{"formula": "Cu", "sg": "Fm-3m", "case": "Mo-Ti pair (Mo on Cu's site and Ti on Cu's site), 108-site supercell, 4.41 Å apart, on lattice sites 4.37 Å apart, sharing 2 host neighbours", "xc": "r²SCAN", "relaxation volume difference ΔΩ_rel (pair minus sum of isolated defects) [Å³]": -0.2, "largest displacement among the host lattice atoms [angstrom]": 0.06, "Bader charge on Mo [e]": 0.55, "shortest Mo-Cu interatomic distance [angstrom]": 2.56, "off-center displacement of Mo [angstrom]": 0.01, "Bader charge on Ti [e]": 1.38}
{"formula": "Mo", "sg": "Im-3m", "case": "W-O pair (W on Mo's site and interstitial O), 108-site supercell, 3.54 Å apart, sharing 2 host neighbours, O beside 6 Mo", "xc": "r²SCAN", "relaxation volume difference ΔΩ_rel (pair minus sum of isolated defects) [Å³]": 0.0, "largest displacement among the host lattice atoms [angstrom]": 0.37, "Bader charge on W [e]": -0.17, "shortest W-Mo interatomic distance [angstrom]": 2.72, "off-center displacement of W [angstrom]": 0.02, "Bader charge on O [e]": -1.28}
{"formula": "NiSi (nickel monosilicide)", "sg": "Pnma", "case": "defect complex of Ga_Si with off-centre O_Ni, MnP prototype, 96-site cell, pair distance d = 3.63 Å vs 4.09 Å between their ideal sites, no host neighbors in common, O 3-fold coordinated by Si", "xc": "r²SCAN", "relaxation volume difference ΔΩ_rel (pair minus sum of isolated defects) [Å³]": -0.2, "largest displacement among the host lattice atoms [angstrom]": 0.30, "Bader charge on Ga [e]": 0.44, "shortest Ga-Ni interatomic distance [angstrom]": 2.36, "off-center displacement of Ga [angstrom]": 0.05, "Bader charge on O [e]": -1.74}